Simulation summary

gas-phase ion-pair formation e⁻ + BBr3(PMe3) → BBr3⁻ + PMe3⁺ + e⁻ by CCSD(T)//ωB97X-D3(BJ) (remark: not checked against measurements) → minimum energy thermochemically required for the reaction at 0 K 8.49 eV
gas-phase dissociative electron attachment e⁻ + InMe2(NEtMe) → InMe(NEtMe) + CH3⁻ by CCSD(T)//ωB97X-D3(BJ) (remark: not checked against measurements) → minimum energy thermochemically required for the reaction at 0 K 2.68 eV
gas-phase dissociative electron attachment e⁻ + NbCl4(OiPr) → NbCl3(OiPr)⁻ + Cl by B2GP-PLYP-D3(BJ)//ωB97X-D3(BJ) (remark: not checked against measurements) → minimum energy thermochemically required for the reaction at 0 K 1.65 eV
gas-phase dissociative ionization e⁻ + AsMe2(OSiMe3) → AsMe(OSiMe3)⁺ + CH3 + 2 e⁻ by PBE0-D3(BJ)//ωB97X-D3(BJ) (remark: not checked against measurements) → minimum energy thermochemically required for the reaction at 0 K 9.77 eV
the gas-phase dissociative electron attachment e⁻ + CrCp(CO)2(NO) → Cr(CO)2(NO) + Cp⁻ by PBE0-D3(BJ)//ωB97X-D3(BJ) (remark: not checked against measurements; the double hybrid and the other functionals disagree) → minimum energy thermochemically required for the reaction at 0 K 2.52 eV
gas-phase dissociative electron attachment e⁻ + BMe3(OMe2) → BMe2(OMe2) + CH3⁻ by ωB97M-V//ωB97X-D3(BJ) (remark: not checked against measurements) → minimum energy thermochemically required for the reaction at 0 K 4.26 eV
gas-phase ion-pair formation e⁻ + Zr(tBu)(OMe)3 → Zr(OMe)3⁺ + tBu⁻ + e⁻ by r2SCAN-D4//ωB97X-D3(BJ) (remark: not checked against measurements) → minimum energy thermochemically required for the reaction at 0 K 8.42 eV
gas-phase dissociative ionization e⁻ + SbCl2(NEt2) → SbCl2⁺ + NEt2 + 2 e⁻ by r2SCAN-D4//ωB97X-D3(BJ) (remark: not checked against measurements) → minimum energy thermochemically required for the reaction at 0 K 10.48 eV